At the DFT (r2SCAN) level, Ca4Al2N (110) in I41/amd (6.8 Å thin film) shows a mean NN distance of 2.371 Å, a separation of the film's two opposite outermost atomic planes of 6.017 Å and a shortest interatomic contact of 2.208 Å.

According to rVV10, a free-standing 2D crystal of SnPt3S8 in P2/m (1 monolayer) has a theoretical bandgap of 1.4 eV.

At the DFT (r2SCAN) level, NbMo4Pt2Cu in P-4m2 shows a cell parameter a of 4.943 Å and a c of 5.031 Å.

According to PET-OMat-S (machine-learned potential), RuAsSe (001) in P21/c (8.5 Å thin film) has a specific surface energy of 0.8 J m⁻².

According to DFT (r2SCAN), ordered In0.25Ga0.75 (100) in I4/mmm (4.1 Å thin film) (remark: doubtful) has a mean density of states in a window of roughly ±0.2 eV centred on E_F of 0.380 states/eV per atom.

At the DFT (LDA) level, the (100) surface of LaBi3 in I4/mmm (4.7 Å film) shows a vacuum work function of 4.0 eV.

According to r²SCAN+rVV10, a hafnium substitutional on titanium in TiClI2 in Ama2 (1/8 substitution) (remark: doubtful) has a net spin magnetisation per cell of 5.999 μ_B.

According to DFT (r2SCAN), a cadmium substitutional on gallium (next to 4 Ir) in Ir2RhGa6 in P-3m1 (1/24 substitution) has a cell parameter a of 4.163 Å, a c of 10.18 Å, an average bond length at the dopant site (4 nearest neighbors) of 2.701 Å and a lattice volume change on a per-atom basis of 0.968 %.

According to DFT (PBEsol), YGa2AlN4 in Pmm2 has a threshold energy for strong absorption (10 per micrometer) of 3.111 eV, a reflectivity at 589 nm of 23.67 %, a RI at 589 nm of 2.894, an optical extinction coefficient at a wavelength of 589 nm of 0.039, a RI at 193 nm of 2.092 and an optical extinction coefficient at a wavelength of 193 nm of 1.793.

According to DFT (r2SCAN), a bismuth substitutional on tin (site 1 of 2) in SrCaSn2Te4 in P2/m (1/8 substitution) has an energy of substitution of 1.3 eV.

At the hybrid DFT (HSE06) level, a fluorine substitutional on nitrogen in rock-salt indium(III) nitride (F doping level: 6.25%) shows a theoretical E_LUMO − E_HOMO of 0.000 eV.

According to DFT (PBEsol), WTi3C4 (100) in I4/mmm (8.6 Å thin film) has a mean density of states in a window of roughly ±0.2 eV centred on E_F of 0.245 states/eV per atom.

At the DFT (r2SCAN) level, ZnGa2SiAs4 in I-42m shows a bulk modulus B_0 of 74 GPa.

At the hybrid DFT (HSE06) level, a neutral tin monovacancy (next to 3 Si and 1 Sn) in ordered Si0.5Sn0.5 in P2/m (supercell of 24 atoms) shows a mean density of states in a window of roughly ±0.4 eV centred on E_F of 0.198 states/eV per atom.

At the DFT (r2SCAN) level, Ni substituting for Co (site 2 of 2) in NbWIr3Co3 in Amm2 (1 in 12) shows a mean density of states in a window of roughly ±0.4 eV centred on E_F of 0.505 states/eV per atom, a spin polarization near the Fermi level of -14.55 %, a net spin magnetisation per cell of 10.94 μ_B and a highest spin moment of any atom of 1.397 μ_B.

At the DFT (r2SCAN) level, Cd6Sn2S4Te3Se in Fmm2 shows a V/N of 25 Å^3/atom.

At the MACE-MPA-0 (machine-learned potential) level, Fe2NiPt4In in Fmmm shows a formation energy from the elements of -0.2 eV/atom.

At the hybrid DFT (HSE06) level, a silver substitutional on palladium in Sr6PdZn in P-31c (1/4 substitution) shows a mean density of states in a window of roughly ±0.4 eV centred on E_F of 0.798 states/eV per atom.

According to hybrid DFT (HSE06), trirutile zinc tantalate has a theoretical largest spacing between adjacent energy levels near the Fermi level of 4.421 eV and a theoretical E_LUMO − E_HOMO of 4.421 eV. Measurements on ZnTa2O6 (Pbcn) find a band gap of 4.36 eV.

According to BLYP, a neutral Ag vacancy in AgCu4In in F-43m (24-atom cell, from the pure elements) (remark: doubtful: it includes the strain energy of another functional's geometry) has an energy of formation of 0.2 eV.

At the DFT (PBEsol) level, LaFeCoB2 (100) in I-4m2 (5.4 Å thin film) (remark: doubtful: this method may have relaxed the cell to another structure than the given one) shows a vacuum work function of 3.8 eV.

According to DFT (LDA), a neutral aluminum monovacancy (2-fold site) in CoAl3 in P42/mnm (32-atom cell, Al-rich growth conditions) (remark: doubtful: it includes the strain energy of another functional's geometry) has an energy of formation of 1.5 eV.

According to DFT (r2SCAN), Hf3Zr3AuSb2 in P-62m has a cell parameter a of 7.746 Å, a c of 3.786 Å, a mass density of 10.55 g/cm3, a mean NN distance of 2.869 Å and a shortest interatomic contact of 2.717 Å.

At the DFT (LDA) level, AgFeAsO4 in I-4 shows a mean density of states in a window of roughly ±0.4 eV centred on E_F of 0.352 states/eV per atom, a spin polarization near the Fermi level of -96.01 % and a highest spin moment of any atom of 3.552 μ_B.

According to DFT (r2SCAN), the (11-20) surface of SnSi8C in R3m (5.6 Å film) (remark: doubtful: it includes the strain energy of another functional's geometry) has a specific surface energy of 0.9 J m⁻².

At the BEEF-vdW level, HfTaMn2 (110) in P4/mmm (8.7 Å thin film) shows a total magnetic moment per atom of 0.5 μB per atom.

According to hybrid DFT (HSE06), a neutral scandium antisite on the hafnium site (site 2 of 2) in Sc2Hf3NbN6 in C2/m (36-atom supercell, referenced to the pure elements) (remark: doubtful: it includes the strain energy of another functional's geometry) has an energy of formation of -0.7 eV.

At the DFT (r2SCAN) level, a neutral tin monovacancy (site 6 of 7) in ordered Sn0.4375Ge0.5625 in P1 (supercell of 32 atoms) shows an average displacement of first-nearest-neighbor atoms away from the defect site of -0.439 Å and a largest atomic shift in the host crystal of 0.553 Å.

At the DFT (PBEsol) level, SnGeSi5C3 in Cm shows a formation energy from the elements of 0.3 eV/atom.

At the DFT (r2SCAN) level, Ti2Pd2Ag in P4/mbm shows a V/N of 16 Å^3/atom.

According to DFT (r2SCAN), a neutral Sb-on-Sc antisite (12-fold site) in Sc6WSb2 in P31m (27-atom cell) has an average displacement of first-nearest-neighbor atoms away from the defect site of 0.001 Å and a largest atomic shift in the host crystal of 0.167 Å.

According to r²SCAN+D3(BJ), Al3GaSe2S2 in Cm has an average distance between Al and its 4 nearest neighbours of 2.420 Å.